At the DFT (PBEsol) level, ordered Zr₀.₅Ti₀.₅O₂ [C2/m, monoclinic] shows a formation energy of -3.31 eV per atom. Experiment gives ZrTiO4 (Pbcn) a formation enthalpy of -2024.1 kJ/mol (298 K). According to r2SCAN meta-GGA, Pt₃Ag₂(001) surface [C2/m, monoclinic] (t_film = 13.5 Å) has a γ_surf of 1.33 J/m^2. According to revTPSS, a two-dimensional (2D) nanosheet of PbSnO₂ [Pmma, orthorhombic] (1L) (remark: doubtful: it includes the strain energy of another functional's geometry) has a formation energy of -1.25 eV per atom. At the DFT (PBE) level, TiAl₅ [P6̄2m, hexagonal] shows a calculated VBM–CBM gap of 0.00 eV. According to r2SCAN+D3(BJ), a sodium atom occupying a silver lattice site in silver subfluoride (Ag₂F) [P3̄m1, trigonal] (doped with 12.5% sodium) (remark: doubtful: the k-mesh, or the interpolation on it, may be too coarse) has an electronic density of states near the Fermi level (within about 0.4 eV) of 0.104 states/eV per atom. According to DFT-LDA, CdCl₂(001) surface [Pnnm, orthorhombic] (t_film = 5.8 Å) has a calculated VBM–CBM gap of 2.28 eV. Experiment gives bulk CdCl2 (phase not stated) a band gap of 6.7 eV (35 K, approximate, onset of interband transition above exciton peak, reflectance). At the WC level, Pb₃Se₂Te(010) surface [C2/m, monoclinic] (t_film = 20.2 Å) shows a VBM depth below vacuum of 4.66 eV. According to DFT-LDA, a neutral Sn-on-Te antisite in rock-salt SnTe [Fm-3m] (32-atom cell, Te-rich) has a ΔEf of 1.73 eV.